PBE0-D3(BJ) predicts that the gas-phase reaction BH2(iPr) → BH3 + propene has a modulus of the imaginary harmonic frequency of the transition structure of 70 1/cm, a TS C-H bond distance (cleaving bond) of 1.897 angstrom, a TS B-C bond distance (cleaving bond) of 1.808 angstrom and a RTS(B-H) for bond formation of 1.222 angstrom.
PBE0-D3(BJ) predicts that the gas-phase reaction GaH2(SiH3) → GaH + SiH4 has a modulus of the imaginary harmonic frequency of the transition structure of 432 1/cm, a TS Ga-H bond distance (cleaving bond) of 1.808 angstrom, a TS Ga-Si bond distance (cleaving bond) of 2.382 angstrom and a RTS(Si-H) for bond formation of 1.821 angstrom.